Computed values

Si on Al's site next to interstitial N in wurtzite AlN (P63mc) (charge 0, Cs symmetry) was studied in HSE06 at r²SCAN's lattice, where its N–N bond length at the defect equals 1.458 Å and its shortest Si–N bond length at the defect equals 1.651 Å.

Within RPBE, the (N_B + V_B) complex in hexagonal boron nitride (Cs-symmetric defect with net charge 0, using measured cell parameters) is found to have a shortest N–N bond length at the defect of 1.246 Å.

An N atom (bonded to N, and to Hf of the surface) of intact adsorbed N2 on pristine monoclinic HfO₂(001) (θ = 0.95 nm⁻²) was studied in r²SCAN+rVV10 (remark: the surface is metastable, as it has a lower form), where its bond length d(N-N) equals 1.09 Å, its bond length between adsorbate N and surface Hf equals 2.53 Å and its height above the topmost non-hydrogen atom of the adsorbate-free surface equals 1.3 Å.

The (N_O + N_O) complex in theta-aluminum oxide (charge +2, 3-fold O site, inversion-only Ci symmetry) was studied in PBEsol at r²SCAN's lattice, where its N–N bond length at the defect equals 1.268 Å.